Simulation summary

the indium bismuth oxide InBiO4 (Cmmm, No. 65) ((001) biaxial strain, ε = -0.75%) was studied in HISS, where its volume equals 12.8 Å³/atom.